Calculated properties

TiIr4Ge3 (I4/mmm, #139); HISS; min. optical phonon freq. at Γ (imag. as negative) -96.48 cm^-1
Hf4Se (Pm-3m, #221); MACE-MPA-0 (machine-learned potential); min. optical phonon freq. at Γ (imag. as negative) -53.02 cm^-1
Pd3Au4 (Immm, #71); MACE-MPA-0 (machine-learned potential); min. optical phonon freq. at Γ (imag. as negative) 45.19 cm^-1
C2H6Hg2O6S2 (C2/c, #15), under an applied pressure of 1.5 GPa; r2SCAN+D3(BJ); min. optical phonon freq. at Γ (imag. as negative) 29.95 cm^-1